Calculated properties

Ag4(SO4)Te (space group P213), holes
functional: r2SCAN + spin-orbit coupling
remark: The undoped crystal's own electrons and holes change the coefficient by 10 μV/K or more up to 10¹⁸ per cm³ at 900 K, and the second set's often at heavier doping and lower temperature too. Those values hang on the gap, and on giving electrons and holes the same relaxation time. r2SCAN usually makes a gap too narrow. HSE06 gives these bands a gap of 1.73 eV; The holes are so heavy that they may hop rather than move in bands, which the calculation assumes
maximum PF/τ at 300 K: 7.7 ×10¹⁰ W/(m K² s)

monoclinic Mn2Sr4O7 (space group P2_1/c)
functional: r2SCAN + spin-orbit coupling
orbital magnetic moment of manganese with spins along c: -0.011 μB
orbital moment μ_L of Mn for b-axis magnetisation: -0.008 μB